According to GGA-PBEsol, CuPt-ordered Ga2SbAs has a DOS within ~0.2 eV of EF of 0.052 states/eV per atom.

At the LAK level, C1 Hf3 N3 Zr1 (Pmm2) ((001) plane strained biaxially by -2%) shows a DOS within ~0.2 eV of EF of 0.257 states/eV per atom.

At the rSCAN level, L12 Pt3Ni (Pm-3m) shows a DOS within ~0.2 eV of EF of 1.328 states/eV per atom, a spin polarization near the Fermi level of -45.14 % and a maximum spin magnetic moment on a single atom of 0.990 μ_B.

According to DFT-LDA, Sb1 Se5 Ta1 (I4mm) has a DOS within ~0.2 eV of EF of 0.472 states/eV per atom.

According to DFT-LDA, Ga2 Se1 Te2 (R-3m) has a DOS within ~0.2 eV of EF of 0.423 states/eV per atom.

According to GGA-PBE, NaPdGa6 (P4/mmm) has a DOS within ~0.2 eV of EF of 0.326 states/eV per atom.

At the GGA-PBE level, HfTiNbN3 (Imm2) shows a DOS within ~0.2 eV of EF of 0.365 states/eV per atom.

At the DFT-LDA level, ZrMoN2 (zirconium molybdenum nitride) (P-3m1) (+2% [1-100] uniaxial strain, lateral dimensions fixed) shows a DOS within ~0.2 eV of EF of 0.338 states/eV per atom, a mean magnitude of the group velocity on the Fermi surface of 3.450 10⁵ m/s, an energy relative to the unstrained structure of 6.425 meV/atom and a σ_uniaxial (tensile > 0) of 9.455 GPa.